DFT results

compound & space group & method & result \\
\hline
Cl1 F4 Li1 Np1 & C2/m, No. 12 & r2SCAN+U & energy above hull 19 meV/atom; density 4.93 g/cm³ \\
KNiAu3(CN)6 & P312 & r2SCAN shifted to the HSE06 gap & onset of direct absorption at 1 per μm 2.89 eV; calculated onset above band gap 0.03 eV; onset of direct absorption at 10 per μm 3.22 eV; direct absorption at 589 nm 0.00 per μm; efficiency of an ideal solar cell 0.5 μm thick by direct absorption 5.7 % \\